First-principles data

At the phonons alone in r²SCAN, at 300 K level, K2AcNb3O9 in P4/mmm shows a mean free path of electrons at 300 K in r2SCAN of 7.1 nm.

At the HSE level, monoclinic InSe in C2/m shows a computed least direct gap of 1.87 eV. Measurements on InSe (layered) find a smallest direct gap of 1.42 eV (optical).

At the r²SCAN level, Sr2Pd2Cd in Immm shows a share of sunlight that a flat surface absorbs of 41 %, a plasmonic quality −ε1/ε2 at 633 nm of 0.25, a reflectance at 633 nm of 47 %, a transmittance of daylight through a film 10 nm thick of 42 %, a contrast of the reflectance between polarisations at 633 nm of 22 points and a ratio of the second-greatest to the greatest of the three principal plasma energies of 0.83.

According to HSE, HfAsI in Pmmn has a computed least direct gap of 1.04 eV.

At the r²SCAN+rVV10 level, LiLaSb2 in P4/nmm shows a density of 6.10 g/cm³, a cohesive energy of 3.92 eV/atom and a states at Fermi level of 0.201 per eV per atom.

According to r²SCAN+rVV10, BaMgSi in Pnma has a magnetic moment of 0.00 μB/atom.

At the r²SCAN+rVV10, averaged at 300 K level, Na3Ag3P2 in R-3m shows a mean hole mass of 0.54 mₑ.

At the r²SCAN, averaged at 300 K level, SrSnS2 in Pm shows a mean hole mass of 0.25 mₑ.

At the r²SCAN+rVV10 level, KHgBi in P3m1 shows a volume of 36.5 Å³/atom.

According to the Bethe-Salpeter equation (on r²SCAN's bands), CdTi(BO3)2 in P312 (gap: G0W0) has a binding energy of the lowest singlet exciton by the Bethe-Salpeter equation of 0.891 eV, a height of the first bright exciton above the lowest singlet of 95 meV, a separation of the lowest singlet from the first that isn't dark of 0.000 meV, a total oscillator strength of the first bright exciton of 1.07 per nm³, a best-polarised oscillator strength of the first bright exciton of 1.6 per nm³ and a height of the lowest singlet exciton above the lowest triplet of 217.7 meV.

According to r²SCAN, PbInCl3 in R3c has a hole mass in the heaviest direction of 2.685 mₑ, a holes' distance to the next band at their edge of 0.04 eV, a mean mass of the heavier carrier of 1.92 mₑ and a ratio of the heavier carrier's mean mass to the lighter one's of 1.47.

According to r²SCANh, K2HfAs2O6 in R-3m has a formation energy of -2.22 eV/atom.